DFT results

r2SCAN+rVV10 run on cubic HoTl (110) deposited on cubic HgPo (110) finished: work of separation (WoS) = 1.86 J m⁻², closest atomic contact across the interface = 2.98 Å, contact potential difference = -0.667 eV
HSE06 with spin–orbit coupling run on interface of Ga0.25In0.75As with In0.5Al0.1875Ga0.3125As (substrate: In0.5Al0.5As(110)) finished: conduction band discontinuity ΔE_c (positive if higher in In0.5Al0.1875Ga0.3125As) = 0.259 eV, valence band discontinuity ΔE_v (positive if higher in Ga0.25In0.75As) = 0.206 eV, calculated bandgap of Ga0.25In0.75As = 0.477 eV, calculated bandgap of In0.5Al0.1875Ga0.3125As = 0.942 eV
r2SCAN+rVV10 run on Im-3m Na(110) on Im-3m Nb(110), fit 2 finished: work of separation (WoS) = 1.31 J m⁻², closest atomic contact across the interface = 3.13 Å, contact potential difference = -1.80 eV
r2SCAN+rVV10 run on Ir(111) on NaCl(110) (rock salt structure) finished: equilibrium interface separation d_eq = 2.64 Å
r2SCAN+rVV10 run on cubic ZnTe (110) deposited on tetragonal CdSnAs2 (110) finished: work of separation (WoS) = 1.07 J m⁻², closest atomic contact across the interface = 2.39 Å, interface dipole potential = 0.0326 eV
r2SCAN+rVV10 run on R-3m KLaO2(10-11) on Pmc21 AlInN2(010) [wurtzite (10-10)], fit 3 finished: work of separation (WoS) = 0.998 J m⁻², closest atomic contact across the interface = 2.12 Å, interface dipole potential = -2.19 eV
r2SCAN+rVV10 run on trigonal Ag2BaS2 (0001) deposited on cubic PbSe (111) finished: work of separation (WoS) = 0.802 J m⁻², closest atomic contact across the interface = 2.63 Å, interface dipole potential = 0.330 eV
r2SCAN+rVV10 run on F-43m GaN(100) on P42/mnm GeO2(100) finished: work of separation (WoS) = 3.12 J m⁻², closest atomic contact across the interface = 1.81 Å, interface dipole potential = 0.861 eV
r2SCAN+rVV10 run on tetragonal La2BiO2 (103) deposited on hexagonal Zn (0001), coincidence cell 2 finished: work of separation (WoS) = 0.845 J m⁻², closest atomic contact across the interface = 2.12 Å, contact potential difference = -0.688 eV
r2SCAN+rVV10 run on cubic ZrN (100) deposited on tetragonal ZnAl2Te4 (100) finished: closest atomic contact across the interface = 2.88 Å, interface dipole potential = -2.82 eV
r2SCAN+rVV10 with HSE06 band edges run on tetragonal Cs2HgO2 (001)/cubic InP (110) heterointerface finished: valence band discontinuity ΔE_v (positive if higher in Cs2HgO2) = 0.975 eV, conduction band discontinuity ΔE_c (positive if higher in Cs2HgO2) = 3.00 eV
r2SCAN+rVV10 with HSE06 band edges run on TiN (001) coating on Li2SiO3 (100) finished: Schottky barrier height for electrons = 2.12 eV
r2SCAN+rVV10 run on Pnma MoO3(100) on R3c Ag3AsSe3(11-20) finished: work of separation (WoS) = 0.288 J m⁻², closest atomic contact across the interface = 2.33 Å, interface dipole potential = 1.23 eV
r2SCAN+rVV10 run on tetragonal AlGaAs2 (112) [zincblende (110)] deposited on hexagonal ZnO (11-20) finished: work of separation (WoS) = 1.20 J m⁻², closest atomic contact across the interface = 1.77 Å, interface dipole potential = 0.153 eV
DFT-r2SCAN run on Mg3Hf/Al2O3 interface (remark: a learned potential made the glass; this method failed a lab check: effective work function on HfO₂) finished: metal gate effective work function = 3.41 eV
r2SCAN+rVV10 run on Fm-3m Pd(111) on Cc Cu2SiS3(010) (remark: this method failed a lab check: work of separation) finished: work of separation (WoS) = 2.16 J m⁻²
r2SCAN+rVV10 run on tetragonal ThOSe (001) deposited on hexagonal WSe2 (0001) finished: work of separation (WoS) = 0.301 J m⁻², closest atomic contact across the interface = 3.68 Å, interface dipole potential = -0.00143 eV
r2SCAN+rVV10 run on Fm-3m PrH2(111) on P-43m Cu3TaTe4(110) (remark: this method failed a lab check: work of separation) finished: work of separation (WoS) = 0.834 J m⁻²
r2SCAN+rVV10 run on cubic ZrW2 (100) deposited on cubic MnS (100) (remark: this method failed a lab check: work of separation) finished: work of separation (WoS) = 3.32 J m⁻²
HSE06 with r2SCAN's spin-orbit shift run on vertical HfSe3/PbBi2Te4 heterostructure of monolayers finished: calculated bandgap of HfSe3 = 1.05 eV
r2SCAN+rVV10 with HSE06 band edges run on cubic Si (110)/cubic ZnS (110) heterointerface finished: valence band discontinuity ΔE_v (positive if higher in Si) = 1.69 eV, conduction band discontinuity ΔE_c (positive if higher in Si) = -0.600 eV [experimental value: the interface of Si with ZnS: valence band offset = 0.7 eV (in size, (111) face)]
r2SCAN+rVV10 run on orthorhombic NiSi (011) deposited on hexagonal La (0001) finished: work of separation (WoS) = 3.23 J m⁻², closest atomic contact across the interface = 2.80 Å, contact potential difference = 1.44 eV
r2SCAN+rVV10 with HSE06 band edges run on Pnnm OsP2(101) on P4/nmm PrSF(001) (remark: 4f levels left out) finished: valence band discontinuity ΔE_v (positive if higher in OsP2) = 1.86 eV, conduction band discontinuity ΔE_c (positive if higher in OsP2) = 1.16 eV
r2SCAN+rVV10 run on Pb (111) coating on C-terminated WC (0001) finished: interfacial cleavage energy = 2.21 J m⁻², adhesion work (no more than twice the surface energy of the metal) = 0.931 J m⁻², Young–Dupré contact angle = 0 °, equilibrium interface separation d_eq = 1.87 Å